According to optB88-vdW, a neutral germanium vacancy (VGe) in trigonal Ge2Ta [P3212] (germanium-rich, 27 atoms/cell) (remark: doubtful: it includes the strain energy of another functional's geometry) has a formation energy of 0.69 eV.